Relaxed structures from a DFT study of amorphous Ti45Al30O25; melt-quenched

They can include metastable forms, forms that only their symmetry keeps from distorting, and reference structures, such as a clean host or a free molecule. Many lattices were held, and may come from another functional. Learned potentials proposed many of the starting structures, and made any amorphous part.

A cell of the glass (42 Al, 35 O and 63 Ti atoms), relaxed in PBEsol with its volume free:
140
Lattice="12.5399 0 0 0 12.5399 0 0 0 12.5399" pbc="T T T"
Ti 0.229 1.458 0.224
Ti 10.681 7.82 0.325
O 5.94 2.312 0.45
Ti 2.992 9.553 0.397
Ti 11.344 11.26 0.5
Al 3.226 0.604 0.633
O 8.229 1.114 0.614
Ti 1.327 7.064 0.567
Ti 9.808 2.082 0.723
O 9.676 6.111 0.736
O 10.984 0.607 0.78
Al 0.552 4.339 0.774
Ti 5.873 8.972 0.857
O 7.21 7.52 1.13
Ti 8.537 4.528 1.261
Al 3.268 5.11 1.256
Ti 6.023 5.836 1.48
Al 0.124 9.247 1.638
Ti 4.839 3.052 1.922
O 1.842 8.586 1.945
O 4.309 9.496 1.952
Ti 7.276 1.931 2.116
Al 7.349 11.09 2.141
O 0.319 1.538 2.239
O 6.776 3.973 2.158
Ti 1.258 12.188 2.344
Ti 2.071 2.476 2.419
Al 11.897 6.226 2.351
Ti 3.537 7.639 2.479
Al 9.882 10.2 2.487
Ti 11.323 0.396 2.811
Ti 7.842 8.278 2.808
Ti 3.898 0.606 3.148
O 5.585 1.579 3.15
Ti 12.06 3.31 3.171
Al 9.47 2.847 3.252
Ti 1.575 5.154 3.478
Al 9.6 5.951 3.605
Ti 5.41 9.794 3.618
Al 1.039 7.795 3.683
Al 8.889 0.298 3.815
O 2.044 0.669 3.839
Al 4.233 4.938 3.841
Al 12.198 10.417 3.796
O 4.679 11.598 3.919
Ti 7.168 4.582 3.958
Al 5.685 7.054 3.983
O 1.38 3.237 4.134
Ti 6.361 0.073 4.415
Al 8.124 10.418 4.594
Ti 10.14 8.527 4.814
Ti 5.168 2.574 4.857
Al 2.355 9.64 5.021
O 7.232 6.238 5.106
Ti 11.904 6.091 5.173
Ti 0.723 12.311 5.157
Al 11.262 1.594 5.314
Ti 2.536 1.917 5.288
Al 10.188 3.966 5.449
Ti 2.774 6.799 5.537
Ti 10.572 11.528 5.532
Ti 7.908 2.276 5.588
O 6.564 3.717 5.743
Ti 3.869 11.663 5.716
Ti 7.291 8.206 5.757
Ti 0.608 3.844 5.858
Al 4.607 8.776 5.979
O 11.564 7.748 6.121
Ti 0.059 9.356 6.277
O 2.319 0.198 6.38
Ti 5.919 5.514 6.43
Ti 8.854 6.153 6.36
O 9.128 8.209 6.548
Al 6.286 10.684 6.508
O 4.199 2.174 6.567
O 4.012 5.725 6.697
Ti 5.644 0.788 7.041
Ti 3.397 3.935 6.968
O 12.472 5.39 6.962
Al 8.237 12.386 7.038
O 7.211 6.909 7.401
O 2.127 7.015 7.428
Al 9.849 1.991 7.466
Ti 1.355 11.407 7.683
Ti 2.664 8.856 7.837
Al 8.174 3.932 7.906
Ti 10.626 7.95 7.891
Ti 8.499 9.787 7.908
Ti 3.194 1.057 8.009
Al 11.059 10.809 8.043
O 10.06 6.072 8.085
Al 1.231 2.857 8.196
Ti 11.192 4.47 8.185
Ti 5.961 8.203 8.203
Al 4.191 11.033 8.305
Ti 12.029 0.9 8.356
Ti 1.257 5.607 8.44
Ti 3.848 6.408 8.536
Al 7.696 1.717 9.031
Al 5.753 4.424 9.037
Al 0.228 9.162 9.034
Ti 8.254 6.357 9.099
O 9.127 8.248 9.201
O 6.687 9.82 9.163
Ti 6.593 11.824 9.358
Al 3.22 3.62 9.635
Al 5.197 1.813 9.77
Ti 9.381 12.137 9.816
O 11.028 0.732 10.14
O 11.059 4.131 10.106
Al 2.301 10.605 10.12
Ti 10.139 2.432 10.231
Al 1.664 0.972 10.28
Al 5.839 6.697 10.441
Ti 7.652 8.704 10.441
Ti 10.37 9.371 10.391
Ti 12.09 11.619 10.392
Al 2.427 8.013 10.535
Ti 0.368 3.766 10.567
Al 12.287 6.849 10.639
Ti 4.932 9.436 10.591
Ti 7.826 4.132 10.724
O 9.154 5.734 10.729
O 7.746 11.984 11.027
Al 4.309 12.165 10.979
Al 2.331 5.514 11.094
O 10.22 11.181 11.428
Al 0.271 9.227 11.664
Ti 6.877 1.113 11.76
Ti 5.289 3.897 11.81
O 6.578 9.769 11.783
Ti 10.667 4.963 11.886
O 9.085 8.517 11.859
O 9.282 3.489 12.034
Ti 8.06 6.644 12.12
Al 2.594 2.939 12.182
Ti 8.404 10.53 12.194
Al 1.318 11.611 12.324
Al 4.103 7.145 12.366
O 7.023 4.878 12.45

A cell of the glass (42 Al, 35 O and 63 Ti atoms), relaxed in PBEsol with its volume free:
140
Lattice="12.4964 0 0 0 12.4964 0 0 0 12.4964" pbc="T T T"
Ti 1.445 8.405 0.046
Ti 4.46 8.479 0.144
Ti 11.182 9.535 0.196
O 12.293 11.147 0.275
Ti 1.767 2.662 0.404
O 6.994 10.515 0.383
Ti 2.123 5.518 0.518
O 2.99 7.303 0.475
Ti 1.2 0.048 0.551
Ti 7.825 3.598 0.567
Al 6.021 5.769 0.596
Al 6.624 0.878 0.838
O 9.882 11.446 0.844
Ti 8.709 6.501 0.993
O 7.936 8.372 1.396
Al 11.804 1.843 1.52
Ti 11.751 6.691 1.451
Ti 9.239 0.772 1.631
Ti 3.941 0.911 1.555
Ti 5.507 10.931 1.75
Ti 8.298 10.406 1.926
Al 5.599 3.258 2.035
O 5 8.98 2.006
Al 9.98 4.058 2.171
Al 0.525 3.99 2.284
O 3.049 5.785 2.325
Ti 11.525 11.412 2.275
Ti 3.275 7.845 2.445
Ti 2.473 10.87 2.518
O 0.891 11.958 2.475
Ti 6.486 7.795 2.63
Al 0.5 8.811 2.633
Al 3.071 3.332 2.84
Al 7.459 5.138 2.821
Al 10.398 8.799 2.761
O 8.826 11.882 3.044
Al 4.762 5.646 3.081
Ti 1.636 1.141 3.195
Al 8.026 2.523 3.27
O 6.849 10.115 3.341
Al 9.434 6.621 3.563
O 3.091 9.411 3.599
Ti 6.935 12.295 3.642
Ti 1.748 5.892 3.8
Al 11.555 5.012 3.988
Al 4.133 12.325 4.009
Ti 4.94 9.799 4.179
O 11.491 11.564 4.293
Al 5.365 2.004 4.377
Ti 10.956 2.418 4.423
O 0.205 1.575 4.541
Al 12.192 7.316 4.607
Ti 9.746 12.432 4.63
Ti 8.115 9.432 4.907
Ti 1.218 3.356 4.972
Ti 1.964 8.803 5.049
Al 6.482 4.412 5.104
Al 7.331 6.872 5.146
Al 4.586 7.282 5.244
Ti 11.582 9.763 5.194
Al 3.748 4.506 5.284
Ti 9.14 4.5 5.306
Ti 0.095 12.444 5.736
Al 3.122 1.678 5.836
Al 7.685 1.996 5.773
O 9.806 9.166 6.027
Ti 9.888 7.188 6.086
O 10.457 3.14 6.242
Al 2.928 11.364 6.224
Al 2.263 6.45 6.326
Al 7.737 11.966 6.327
Ti 11.855 4.784 6.506
Al 5.988 9.968 6.637
Ti 5.26 0.345 6.802
O 0.723 3.388 6.92
O 11.755 10.918 6.872
Ti 10.096 1.187 6.979
Al 5.201 3.117 6.972
O 11.977 1.046 7.231
Al 0.048 7.497 7.237
Ti 9.835 10.745 7.189
Ti 3.529 8.889 7.258
Ti 2.433 4.111 7.58
O 1.381 12.043 7.598
Al 7.742 8.395 7.737
Ti 1.007 9.993 7.746
O 6.023 4.57 7.821
Ti 7.823 5.472 7.783
O 9.015 7.094 7.848
Ti 1.201 1.67 7.851
Ti 4.728 6.129 7.89
Ti 9.605 3.57 8.038
Al 7.633 1.439 8.308
O 11.402 4.542 8.343
O 6.518 7.093 8.274
O 8.841 9.635 8.526
Al 3.697 1.961 8.737
Ti 12.017 12.052 8.658
Ti 10.461 6.189 8.796
Al 4.805 10.813 8.77
O 3.776 7.714 8.863
Ti 2.079 6.622 9.003
Ti 7.44 11.05 8.985
O 1.465 4.789 9.204
O 12.108 10.11 9.273
Ti 2.545 11.982 9.291
Ti 6.334 3.616 9.521
Al 9.548 12.386 9.529
Ti 5.56 8.299 9.598
O 10.659 7.926 9.697
Al 5.633 0.681 9.825
Al 10.739 1.99 9.86
Ti 10.225 9.909 9.945
Ti 12.303 4.118 10.011
Ti 0.04 8.327 10.134
Ti 2.812 9.18 10.057
Ti 2.596 3.741 10.445
Al 0.79 1.288 10.564
Ti 9.048 4.325 10.606
O 10.888 5.401 10.734
Al 7.416 6.354 10.725
O 1.732 7.532 10.725
Al 4.591 5.565 10.821
Ti 0.555 10.813 10.907
Ti 7.959 1.501 11.039
O 7.219 3.372 11.218
Ti 5.732 10.952 11.344
Al 3.356 1.061 11.427
O 5.795 8.973 11.381
Ti 10.1 7.133 11.461
O 1.051 4.4 11.721
O 9.472 9.244 11.665
Ti 8.545 11.314 11.795
Ti 11.027 0.033 11.919
Ti 5.23 3.043 11.909
Ti 7.621 8.685 11.991
O 11.976 7.755 12.125
Al 10.104 2.524 12.298
Al 3.167 10.873 12.281
Ti 11.638 4.678 12.475

A cell of the glass (42 Al, 35 O and 63 Ti atoms), relaxed in PBEsol with its volume free:
140
Lattice="12.4474 0 0 0 12.4474 0 0 0 12.4474" pbc="T T T"
Ti 0.477 5.618 0
Ti 8.256 8.05 0.009
O 4.297 5.22 0.22
Al 10.853 3.757 0.274
Ti 3.241 6.876 0.334
Ti 0.648 8.534 0.318
Ti 8.199 2.999 0.451
O 8.134 6.21 0.607
Al 10.185 1.166 0.788
Ti 6.167 5.862 0.758
Ti 2.088 3.552 1.048
O 7.125 11.69 1.013
Al 1.635 11.426 1.06
Al 11.486 11.305 1.18
Al 10.318 8.995 1.274
Ti 4.604 11.229 1.399
Ti 0.32 1.579 1.506
O 6.983 1.932 1.464
O 4.809 0.738 1.596
O 5.581 9.531 1.568
Ti 9.561 5.72 1.831
O 5.917 4.209 1.975
O 8.372 4.133 2.102
Ti 8.054 0.487 2.215
O 3.556 3.028 2.247
Ti 4.151 4.966 2.218
Al 11.899 7.042 2.19
Al 2.503 8.918 2.193
Ti 7.337 10.039 2.247
Ti 2.968 1.107 2.286
Al 12.36 4.326 2.422
Ti 4.947 7.836 2.524
Ti 5.458 2.382 2.591
Ti 1.923 6.325 2.696
Al 7.575 7.301 3.045
Ti 9.752 3.199 3.071
Ti 12.394 9.521 3.164
Al 9.766 10.78 3.247
Ti 7.022 4.617 3.516
Al 3.037 11.28 3.618
Al 0.037 12.198 3.696
Al 9.982 8.051 3.772
O 1.928 9.758 3.849
Ti 2.4 3.549 3.882
Al 12.188 2.359 4.178
Al 9.895 0.802 4.327
Al 5.438 10.166 4.324
Al 10.95 5.406 4.388
Al 3.81 5.953 4.607
Ti 7.622 11.836 4.562
O 8.55 3.894 4.702
Al 5.166 0.632 4.792
Ti 2.286 1.046 4.937
Ti 7.554 2.165 5.017
Ti 3.167 8.587 5.101
Al 4.91 3.27 5.183
Al 1 5.37 5.156
Al 5.939 7.435 5.156
Al 12.372 7.767 5.236
Ti 7.933 9.256 5.184
Ti 8.473 5.886 5.351
Ti 1.179 10.64 5.55
Ti 11.059 10.338 5.713
Ti 10.013 3.255 6.044
Al 3.711 11.283 6.135
Ti 11.861 0.63 6.313
O 8.035 11.075 6.345
Al 0.963 2.919 6.416
Al 9.819 7.872 6.396
Al 6.041 5.126 6.638
Ti 2.999 4.561 6.743
O 8.251 2.624 6.948
Ti 11.331 5.698 7.094
Al 5.347 9.45 7.083
O 0.265 9.823 7.091
Al 6.536 11.94 7.101
Ti 9.007 0.606 7.158
Al 3.892 1.75 7.16
Al 1.588 6.996 7.174
O 10.617 1.739 7.309
Al 4.279 7.077 7.404
Al 1.828 0.246 7.483
Ti 7.36 7.439 7.54
O 10.501 11.55 7.459
Ti 6.441 2.181 7.628
Ti 8.989 9.967 7.701
Ti 2.349 9.55 7.806
O 10.341 4.181 8.012
Ti 8.41 4.646 8.128
Ti 11.696 8.5 8.131
O 6.462 4.045 8.4
Ti 12.335 11.241 8.377
Ti 11.742 2.776 8.504
Ti 4.562 11.61 8.612
Ti 4.413 4.219 8.732
Al 1.046 4.894 8.825
O 11.101 6.677 8.898
O 7.857 8.828 8.886
Al 2.165 2.634 8.958
O 9.12 0.963 9.195
O 7.677 6.325 9.209
O 10.238 9.486 9.24
Ti 9.408 7.594 9.523
Ti 7.153 0.567 9.644
Ti 2.703 6.986 9.695
Al 4.344 9.082 9.652
Ti 9.629 11.582 9.667
Ti 5.59 6.612 9.857
Ti 6.93 10.077 9.948
Ti 4.348 1.459 10
Ti 10.717 4.931 9.963
Al 2.213 11.928 9.972
O 11.654 1.653 10.108
O 8.806 3.95 10.08
O 11.517 11.359 10.123
O 3.972 5.556 10.203
Ti 0.075 7.133 10.249
Al 1.209 9.505 10.232
Ti 6.584 3.273 10.327
Ti 9.753 2.208 10.611
O 7.977 11.603 10.732
Ti 0.381 3.063 11.055
Ti 8.103 5.633 11.055
Ti 10.984 9.623 11.072
Ti 3.717 3.83 11.25
Al 4.661 11.457 11.173
O 7.628 1.761 11.263
Ti 12.07 0.228 11.398
O 1.668 6.961 11.545
O 6.516 6.994 11.515
O 5.108 2.507 11.614
O 1.793 4.335 11.745
O 7.251 9.555 11.831
Al 2.197 1.191 12.016
O 7.045 4.277 12.017
Al 10.644 6.965 11.988
Al 3.03 9.608 12.132
Ti 5.512 8.62 12.219
Ti 6.057 0.947 12.408
Ti 8.792 11.008 12.418
